Calculations on the point defect Ga_Sn (site 3 of 3) in SrSn₅Te₆ (space group C2/m) (1 in 15) with r²SCAN (remark: doubtful: the cells may differ in a second way, such as a distortion that only some of them made, so their differences needn't come from the stated change) yield a lattice constant a of 7.942 Å, a lattice constant b of 13.56 Å, a lattice constant c of 7.887 Å and a change in volume per atom of -0.661 %.
Calculations on InAl₅As₆ (space group R3) with r²SCAN yield a lattice constant a of 7.018 Å and a lattice constant c of 20.00 Å.
With r²SCAN, we obtain for the point defect Zn_Sn in Cu3Au-type Pt₃Sn (11.1% Zn) a lattice constant a of 4.011 Å, a mean distance from the doped site to its 12 nearest neighbours of 2.798 Å and a change in volume per atom of -1.101 %.
With r²SCAN+D3(BJ), we obtain for the point defect Te_Se (site 3 of 5) in HfSn₄Se₁₀ (space group P3̄m1) (1 in 30) a lattice constant a of 3.819 Å, a lattice constant c of 31.30 Å, a mean distance from the doped site to its 3 nearest neighbours of 2.883 Å and a change in volume per atom of 0.956 %.